First-principles data

Formula, Symmetry, System, Functional, Remark, Result
silicon (Si), -, "Hᵢ-Zn_Si complex, net spin 1 μB at charge 0 and 0 μB at charge -1", HISS, "from an extrapolated curve; such barriers missed their lab check, and real ones can be far lower", classical capture barrier from the configuration-coordinate curves (electron capture at charge 0) 0.73 eV; classical capture barrier from the configuration-coordinate curves (hole capture at charge -1) 0.14 eV
4H-silicon carbide, P6₃mc, "Cr_Si, on the quasi-cubic site of Si, net spin 3 μB at charge -1 and 4 μB at charge -2", DFT-HSE06, "such barriers missed their lab check, and real ones can be far lower", classical capture barrier from the configuration-coordinate curves (electron capture at charge -1) 0.03 eV; Marcus capture barrier (electron capture at charge -1) 0.03 eV
IGZO (InGaZnO₄), P2/m, "Mn_Ga, with its cations ordered, net spin 2 μB at charge +2 and 3 μB at charge +1", HISS, "such barriers missed their lab check, and real ones can be far lower", classical capture barrier from the configuration-coordinate curves (hole capture at charge +1) 0.17 eV
gallium nitride (GaN), -, "Co_Ga, net spin 4 μB at charge 0 and 3 μB at charge -1", DD-r²SCAN, "such barriers missed their lab check, and real ones can be far lower", classical capture barrier from the configuration-coordinate curves (electron capture at charge 0) 1.19 eV; Marcus capture barrier (electron capture at charge 0) 1.06 eV; Marcus capture barrier (hole capture at charge -1) 0.64 eV
monoclinic hafnium oxide, -, "Te_O, on the O site with 3 Hf neighbours at a mean 2.08 Å, net spin 1 μB at charge +1 and 0 μB at charge 0", DD-r²SCAN, "it has rearranged away from the named sites; one charge is never the lowest (negative U); the host also self-traps holes; from an extrapolated curve; such barriers missed their lab check, and real ones can be far lower", classical capture barrier from the configuration-coordinate curves (hole capture at charge 0) 1.74 eV
beta-silicon nitride, P6₃/m, "Nᵢ, net spin 0 μB at charge +1 and 1 μB at charge 0", DFT-HSE06, "such barriers missed their lab check, and real ones can be far lower", classical capture barrier from the configuration-coordinate curves (hole capture at charge 0) 0.01 eV; Marcus capture barrier (hole capture at charge 0) 0.00 eV
quartz (silica), P3₂21, "Os_Si, net spin 2 μB at charge +2 and 1 μB at charge +1", DFT-HSE06, "the spin is unsure; such barriers missed their lab check, and real ones can be far lower", classical capture barrier from the configuration-coordinate curves (hole capture at charge +1) 0.03 eV; Marcus capture barrier (hole capture at charge +1) 0.03 eV
zinc-blende SiGe, F-43m, "Rh on Si's site, an ordered alloy, net spin 0 μB at charge +1 and 1 μB at charge 0", HISS, "the same atoms are lower as another defect; from an extrapolated curve; such barriers missed their lab check, and real ones can be far lower", classical capture barrier from the configuration-coordinate curves (electron capture at charge +1) 0.69 eV; classical capture barrier from the configuration-coordinate curves (hole capture at charge 0) 0.33 eV
monoclinic gallium oxide, -, "Hᵢ-V_O complex, on the O site with 3 Ga neighbours at a mean 1.91 Å, net spin 1 μB at charge +2 and 0 μB at charge +1, in a metastable form at charge +1", HISS, "one charge is never the lowest (negative U); the pair isn't bound at some charges; the host also self-traps holes; such barriers missed their lab check, and real ones can be far lower", classical capture barrier from the configuration-coordinate curves (hole capture at charge +1) 0.43 eV; Marcus capture barrier (hole capture at charge +1) 0.42 eV
alpha-alumina, -, "Ca_Al, net spin 2 μB at charge +1 and 1 μB at charge 0", DFT-r2SCAN, "from an extrapolated curve; such barriers missed their lab check, and real ones can be far lower", classical capture barrier from the configuration-coordinate curves (hole capture at charge 0) 0.10 eV; Marcus capture barrier (hole capture at charge 0) 0.11 eV
HZO (HfZrO₄), Pc, "Pt_Hf, net spin 1 μB at charge -1 and 0 μB at charge -2, in a metastable form at charge -2", HISS, "one vibration describes it poorly; such barriers missed their lab check, and real ones can be far lower", classical capture barrier from the configuration-coordinate curves (electron capture at charge -1) 0.33 eV; Marcus capture barrier (electron capture at charge -1) 0.24 eV
monoclinic zirconia, -, "Ge_Zr, net spin 1 μB at charge +1 and 0 μB at charge 0", HISS, "such barriers missed their lab check, and real ones can be far lower", classical capture barrier from the configuration-coordinate curves (electron capture at charge +1) 2.45 eV